Computed values

BiScTeO6 (space group P-31c); r²SCAN; E_f -1.96 eV/atom
monoclinic BeSnAsP (space group Cc); HSE; ε∞ 10.2; refractive index n 3.19; n_max − n_min 0.107; reflectivity below the band gap 0.273; electronic dipole polarizability 15.1 Å³ per formula unit
Be2GeSiP4 (space group I-4); r²SCAN; Be RMS displacement per axis at 298 K 0.085 Å; Ge RMS displacement per axis at 298 K 0.071 Å; Si RMS displacement per axis at 298 K 0.071 Å; P RMS displacement per axis at 298 K 0.072 Å
β-gallium oxide hydroxide; r²SCAN; largest ωLO among the polar modes 2968 cm⁻¹
orthorhombic titanium trisulphide (TiS3) (space group Cmcm), hole carriers; HSE06+SOC; absolute Seebeck coefficient S(T = 600 K) at doping level N = 1e+18 cm⁻³ 559 μV K⁻¹; absolute Seebeck coefficient S(T = 600 K) at doping level N = 1e+19 cm⁻³ 362 μV K⁻¹; absolute Seebeck coefficient S(T = 600 K) at doping level N = 1e+20 cm⁻³ 178 μV K⁻¹; absolute Seebeck coefficient S(T = 600 K) at doping level N = 1e+21 cm⁻³ 89 μV K⁻¹
Sr2Bi2O2S3 (space group C2/m); HSE06+SOC; undoped Seebeck coefficient at 900 K 130 μV K⁻¹
triclinic Ag3SbF12 (space group P-1); PBEsol+U; static dielectric constant 6.6
L10 FeNi (space group P4/mmm), at 300 K; r²SCAN; phonon frequency at which cumulative κ_lat reaches 50% of the total 167 cm⁻¹; phonon frequency at which cumulative κ_lat reaches 90% of the total 236 cm⁻¹
stannite Cu2ZnSiS4 (space group I-42m); r²SCAN; electron Fröhlich coupling constant 0.357; polaron binding energy for electrons 14 meV; polaron effective mass m*p (electron) 0.26 mₑ; Fröhlich electron-phonon coupling parameter for holes 0.683; hole polaron binding energy 27 meV; hole polaron effective mass 1.0 mₑ
tetragonal AgIn4AlTe8 (space group P-42m); r2SCAN+rVV10; Ag RMS displacement per axis at 0 K 0.054 Å; In RMS displacement per axis at 0 K 0.044 Å; Al RMS displacement per axis at 0 K 0.056 Å; Te RMS displacement per axis at 0 K 0.043 Å
tetragonal RuAl2 (space group I4/mmm), T = 600 K; r²SCAN; κL,a 11 W/m·K; lattice thermal conductivity along [010] 11 W/m·K; c-axis lattice thermal conductivity 11 W/m·K
tetragonal titanium dodecaberyllide; r²SCAN; percent a-axis strain at 1% volumetric strain 0.32; percent change in lattice parameter c per 1% change in volume 0.35